Computed values

We ran DFT (PBEsol) on Ti substituting for V in a sheet of VSe5 (1 in 6) (remark: doubtful) and found that its density of states within about 0.4 eV of the Fermi level is 0.281 states/eV per atom.
We ran hybrid DFT (HSE06) on the (110) monoclinic V8AlGe2 surface in C2/m, no. 12 (7.9 Å film) (remark: doubtful: it includes the strain energy of another functional's geometry) and found that its surface energy is 2.83 J/m2.